r2SCAN+D4 predicts that As2Ge2Lu2Se3 [#164] has an E_f of -1.11 eV per atom.
DFT-r2SCAN gives CsF5Re [#12] an E_f of -2.56 eV per atom.
vdW-DF-cx gives Bi2OSe2 [#129] an E_f of -0.68 eV per atom.
r2SCAN+rVV10 gives Br4Mg2Na3P [#166] an E_f of -1.52 eV per atom.
r2SCAN+rVV10 predicts that AgHgSBr [P4/mmm] has an E_f of -0.34 eV per atom.
r2SCANh gives barium oxide [#129] an E_f of -2.64 eV per atom. Measurements on BaO (Fm-3m) find a formation enthalpy of -554 kJ/mol (298 K).
r2SCAN+rVV10 predicts that MgCu [Pm-3m] has an E_f of -0.04 eV per atom.
DFT-r2SCAN predicts that B4MnY [#65] has an E_f of -0.65 eV per atom.
r2SCAN+rVV10 gives La2Na2Se5Sn [#8] an E_f of -1.68 eV per atom.
r2SCAN+rVV10 predicts that Al8BaSrTe14 [#1] has an E_f of -0.78 eV per atom.
DFT-r2SCAN predicts that Co4NiPd [Amm2] has an E_f of 0.04 eV per atom.
DFT-r2SCAN gives Ca9Rb2Se9 [#129] an E_f of -2.05 eV per atom.
DFT-r2SCAN gives Li3N4Na [#65] an E_f of -0.28 eV per atom.
DFT-PBE predicts that Cs2Te3Zr [#63] has an E_f of -1.07 eV per atom.
DFT-r2SCAN predicts that U2Si [C2/m] (no spin) has an E_f of -0.19 eV per atom.
DFT-r2SCAN predicts that Os2Si3Ta3 [#63] has an E_f of -0.52 eV per atom.